Calculated properties

Q: What does r²SCAN give for Bi2Hg4TaF12 (space group P1)?
A: The shear modulus of elasticity is 6 GPa and the elastic modulus is 17 GPa.

Task: estimate the HSE result for ordered BeSe0.5S0.5 (space group P-4m2).
Answer: calculated bandgap energy 3.39 eV

Task: estimate the HSE result for NaCl-type tin telluride.
Answer: minimum direct CB1–CB2 splitting near the CBM (HSE06, up to 5 eV) 0.37 eV

Task: estimate the r²SCAN result for CuFe4AlS8 (space group P-4).
Answer: average volume per atom 20.2 Å^3/atom